Formula & Space group & Case & measured & Method & Remark & E$_{vac}$ − E$_{CBM}$ [eV] \\
\hline
GaN & - & (10-10) film, about 11 Å thick, with Al for the outermost Ga & - & vdW-DF-cx & - & 3.82 \\
Ga$_4$TeSe$_3$ & P2/m, No. 10 & 2D slab, 1 layer & - & LDA & doubtful & 4.13 \\
Sb$_4$S$_3$SeTe$_2$ & - & substitutional Sn impurity at the Sb site (site 3 of 4) in a sheet, 1 in 16 & - & HSEsol & doubtful & 4.97 \\
zirconium nitride bromide & - & 2D slab & - & r2SCAN & - & 4.38 \\
HInO$_2$ & Pmn2$_1$, No. 31 & (100) slab, 16.7 Å film & - & r2SCAN+rVV10 & - & 4.39 \\
NaAlGe & P4/nmm, No. 129 & (100) slab, 4.2 Å film & - & PBE & - & 3.05 \\
wurtzite gallium monophosphide & P6$_3$mc, No. 186 & (11$\bar{2}$0) slab, 5.7 Å film & GaP (cubic, F-43m): electron affinity 4 eV & HSE06@PBE & - & 4.36 \\
Tl3AsSe2S & Cm & (010) surface, 9.6 Å film & - & PBEsol & - & 3.60 \\
SrTe$_2$ & Pa$\bar{3}$, No. 205 & (001) slab, 15.9 Å film & - & HSE06@PBE & - & 3.20 \\
In$_3$As$_2$Sb & I$\bar{4}$m2, No. 119 & (100) slab, 8.8 Å film & - & HSE06 & - & 3.80 \\
SnGeO$_4$ & Cmmm, No. 65 & (010) slab, 13.1 Å film & - & HSE06@PBE & - & 6.28 \\
zinc-blende boron monophosphide & - & (110) slab, 8.0 Å film & - & HSE06 & - & 4.83 \\
Cu$_2$GaAlO$_4$ & C2/m, No. 12 & (010) slab, 5.9 Å film & - & PBE & - & 3.89 \\
FeB-type lanthanum monosilicide & Pnma, No. 62 & (010) slab, 4.0 Å film & - & PBEsol & - & 2.41 \\
Al$_2$PAs & R3m, No. 160 & (11$\bar{2}$0) slab, 9.9 Å film & - & LDA & - & 4.76 \\
WSSe & P3m1, No. 156 & 2D slab, 1 layer & - & vdW-DF-cx & doubtful & 4.04 \\
t-hafnium dioxide & - & (100) slab, 7.2 Å film & HfO2 (phase not stated): electron affinity 2.7 eV & PBEsol & - & 2.10 \\
M'-yttrium orthotantalate & - & (010) slab, 16.3 Å film & - & HSE06@PBE & - & 2.80 \\
GaAl$_2$P$_3$ & Imm2, No. 44 & (010) slab, 5.8 Å film & - & PBE & - & 4.96 \\
hafnium titanate & C2/m, No. 12 & (100) slab, 10.3 Å film & - & PBEsol & - & 3.83 \\
Zn4S3Se & Cm & (010) surface, 9.6 Å film & - & PBEsol & - & 3.59 \\
ordered Mg0.5Cd0.5Cl2 & C2/m & 2D sheet, 3-layer slab & - & HSE06 & - & 3.38 \\
Al$_3$B$_2$P$_5$ & Imm2, No. 44 & (100) slab, 7.2 Å film & - & HSE06@PBE & - & 4.29 \\
hafnium trisulphide & P2$_1$/m, No. 11 & 2D slab, 2 layers & - & PBE+D3(BJ) & - & 4.84 \\